compound  method  remark  reaction energy with each species adsorbed separately [eV]
dissociation of adsorbed CHOH into HCO* and H* on Al-terminated NiAl(100)  RPBE//rev-vdW-DF2  not checked against measurements  -1.40
elementary dissociation Al(N(CH3)2)3* → Al(N(CH3)2)2* + N(CH3)2* on Ni2Al3(10-11) terminated by Al  rev-vdW-DF2  this method puts whole depositions too far uphill  -0.27
elementary step OCHCC(O)O* + * → CHCC(O)O* + O* on Ir(100)  RPBE//rev-vdW-DF2  not checked against measurements  0.17